Q: What does r²SCAN+rVV10 give for PH3 on GaN(0001) with 0.75 F per top Ga atom (coverage 0.95 per nm², intact) (remark: the slab has an unscreened polarization field; a bond of the surface opens)?
A: The shortest bond from adsorbate P to surface Ga is 2.38 Å and the largest change in P-H bond length on adsorption is -0.022 Å.